Simulation summary

Formula, System, Theory, Remark, "Solute binding energy relative to a substitutional site in bulk Mo, negative if bound [eV]"
W impurity at the bcc-Mo Σ13(431)[-111] STGB, "Mo-site substitution, d = 2.9 Å from the GB plane, GB area per solute 1.01 nm²", r2SCAN, this method missed its lab check, 0.03